formula & symmetry & system & theory & remark & result \\
\hline
Sc4PdGa3 & Pmm2 & neutral C interstitial, 32-atom cell, from the pure elements & GAM & doubtful: it includes the strain energy of another functional's geometry & defect formation energy 1.16 eV \\
Au$_{2}$NiZn & P4/mmm & neutral N interstitial, 32-atom supercell & HSE06 & - & density of states within about 0.4 eV of the Fermi level 0.293 states/eV per atom \\
Sc3Ru2Co & - & (110) film, about 9 Å thick ({110} on the underlying cubic axes), with Ni for the outermost Co & PBEsol & - & work function 4.05 eV \\
SrCoSeO6 & P312 & (11-20) surface, 9.7 Å film & r2SCAN+rVV10 & - & largest spin moment on one atom 1.943 μB \\
Fe$_{4}$Mn(0001) slab & R$\bar{3}$m & 12.1 Å thick & HSE06 & doubtful & work function 3.74 eV \\
TiNi2Cu & Pmmn & Nb substituting for Ti, 1 in 8 & HISS & - & density of states within about 0.4 eV of the Fermi level 0.326 states/eV per atom \\
Ti6TaIn5 & Cmmm & (010) surface, 13.1 Å film & PBEsol & - & density of states within about 0.2 eV of the Fermi level 1.088 states/eV per atom \\
Ba$_{2}$BiO$_{6}$Ta & R$\bar{3}$ & Y at the Ta position, 1 of 4 replaced & MACE-MPA-0 (machine-learned potential) & - & substitution energy 1.84 eV \\
AuGaZn$_{2}$ & - & slab cut parallel to the (110) plane, approximately 7 Å thick, with Ni on the outermost Au sites & HSE06 & - & theoretical band gap 0.00 eV \\
BCo$_{6}$Sn$_{2}$(111) slab & Fm$\bar{3}$m & 8.6 Å thick & PBEsol & - & work function 4.86 eV \\
InSb & P3m1 & Re at the In position, 1 of 18 replaced & r²SCAN & - & lattice constant a 4.602 Å; lattice constant c 7.584 Å; mean distance from the doped site to its 4 nearest neighbours 2.591 Å; change in volume per atom -1.204 % \\
LaO$_{3}$Sc(001) slab & P2$_{1}$/m & 19.2 Å thick & HSE06 & - & surface energy 0.64 J/m2 \\
AuI & C2/m & sheet, 4 layers & LDA & - & ionization energy 4.77 eV \\
CuRhSe$_{4}$(100) slab & P2/m & 14.4 Å thick & PBEsol & - & surface energy 0.43 J/m2 \\
NaO$_{8}$S$_{2}$Tm(010) slab & P2$_{1}$/m & 3.4 Å thick & HISS & - & net moment 0.17 μB/atom \\
Ce$_{2}$N$_{2}$Se(10$\bar{1}$1) slab & P$\bar{3}$m1 & 6.1 Å thick & HSE06 & - & ionization energy 2.94 eV \\